Computed values

1. rhombohedral LaTi2Zn9 (space group #166): PBEsol+DMFT maximum long-time d-shell magnetic moment in the paramagnetic phase 0.817 Bohr magnetons, largest unscreened (instantaneous) d-shell local moment 1.896 Bohr magnetons
2. Fe6Co, thin (11-20)-oriented layer, film thickness ~10 Å, {321}-oriented with respect to the parent cubic axes, Al in place of the outermost Fe: PBEsol+DMFT maximum long-time d-shell magnetic moment in the paramagnetic phase 2.154 Bohr magnetons, largest unscreened (instantaneous) d-shell local moment 2.546 Bohr magnetons
3. AlB2-type manganese diboride, Mg-for-Mn substitution, 1 of 8 replaced: PBEsol+DMFT maximum long-time d-shell magnetic moment in the paramagnetic phase 2.265 Bohr magnetons, largest unscreened (instantaneous) d-shell local moment 2.818 Bohr magnetons
4. monoclinic niobium diarsenide (NbAs2) (space group #12), Cr-for-Nb substitution, doped with 16.7% chromium: PBEsol+DMFT maximum long-time d-shell magnetic moment in the paramagnetic phase 0.932 Bohr magnetons, largest unscreened (instantaneous) d-shell local moment 2.265 Bohr magnetons
5. tetragonal Fe3PtPdNi3 (space group #99): PBEsol+DMFT maximum long-time d-shell magnetic moment in the paramagnetic phase 2.644 Bohr magnetons, largest unscreened (instantaneous) d-shell local moment 2.832 Bohr magnetons
6. MnCo2Al (space group Fm-3m), Mg substituting for Mn, 1 in 8: PBEsol+DMFT maximum long-time d-shell magnetic moment in the paramagnetic phase 3.270 Bohr magnetons, largest unscreened (instantaneous) d-shell local moment 3.489 Bohr magnetons
7. monoclinic nickel tungstate, Al-for-Ni substitution, 1 of 4 replaced: PBEsol+DMFT (remark: not the ground state) maximum long-time d-shell magnetic moment in the paramagnetic phase 1.799 Bohr magnetons, largest unscreened (instantaneous) d-shell local moment 1.870 Bohr magnetons
8. 2H-ScCuO2, Nb-for-Sc substitution, 1 of 8 replaced: PBEsol+DMFT maximum long-time d-shell magnetic moment in the paramagnetic phase 1.691 Bohr magnetons, largest unscreened (instantaneous) d-shell local moment 2.022 Bohr magnetons
9. Fe5Si (space group P4/mmm): PBEsol+DMFT maximum long-time d-shell magnetic moment in the paramagnetic phase 2.024 Bohr magnetons, largest unscreened (instantaneous) d-shell local moment 2.443 Bohr magnetons
10. tetragonal Ti2VCN2 (space group #139), neutral vanadium vacancy, supercell size: 30 atoms: PBEsol+DMFT maximum long-time d-shell magnetic moment in the paramagnetic phase 0.130 Bohr magnetons, largest unscreened (instantaneous) d-shell local moment 1.748 Bohr magnetons
11. monoclinic LiLa2MoO6 (space group #14): PBEsol+DMFT maximum long-time d-shell magnetic moment in the paramagnetic phase 0.814 Bohr magnetons, largest unscreened (instantaneous) d-shell local moment 1.623 Bohr magnetons
12. anti-CdI2-type dititanium oxide (space group #164), N-for-O substitution, doped with 11.1% nitrogen: PBEsol+DMFT maximum long-time d-shell magnetic moment in the paramagnetic phase 0.072 Bohr magnetons, largest unscreened (instantaneous) d-shell local moment 1.577 Bohr magnetons
13. cubic Pd3Al (space group #221): PBEsol+DMFT maximum long-time d-shell magnetic moment in the paramagnetic phase 0.040 Bohr magnetons, largest unscreened (instantaneous) d-shell local moment 0.697 Bohr magnetons, quasi-particle mass in units of the bare band mass 1.067
14. trigonal Sr2RuGa6 (space group #147), Zn-for-Ga substitution, 1 of 18 replaced: PBEsol+DMFT maximum long-time d-shell magnetic moment in the paramagnetic phase 0.113 Bohr magnetons, largest unscreened (instantaneous) d-shell local moment 1.463 Bohr magnetons
15. rhombohedral HfZrVSe6 (space group #146): PBEsol+DMFT maximum long-time d-shell magnetic moment in the paramagnetic phase 1.300 Bohr magnetons, largest unscreened (instantaneous) d-shell local moment 2.071 Bohr magnetons, quasi-particle mass in units of the bare band mass 2.118
16. hexagonal Sc3Hf3MnTe2 (space group #189): PBEsol+DMFT maximum long-time d-shell magnetic moment in the paramagnetic phase 0.619 Bohr magnetons, largest unscreened (instantaneous) d-shell local moment 2.014 Bohr magnetons, quasi-particle mass in units of the bare band mass 1.172